Simulation summary

| compound | case | theory | remark | site-to-site spread (1σ) in formation energy next to voids for charge state 0 [eV] | site-to-site spread (1σ) in formation energy next to voids for charge state -1 [eV] | site-to-site spread (1σ) in formation energy next to voids for charge state -2 [eV] |
|---|---|---|---|---|---|---|
| (O$_2$)_i in a-InGaZnO$_4$ (3 K/ps quench) | Fermi level at the conduction band minimum, against O2 gas | DD-PBE0 | a learned potential made the glass; not checked against measurements, and a related check on crystals missed; without dispersion | 0.21 | 0.21 | 0.31 |